At the r²SCAN+rVV10 level, Cs4InSbBr12 (P4/mmm) shows an In quadrupolar coupling constant CQ (absolute value) of 45.0 MHz, a highest In NQR frequency of 7.49 MHz, an EFG Vzz (Sb) of -1.36 ×10²¹ V/m², an EFG asymmetry parameter η at the Sb site of 0.00, a Sb quadrupolar coupling constant CQ (absolute value) of 17.8 MHz and a highest Sb NQR frequency of 5.35 MHz.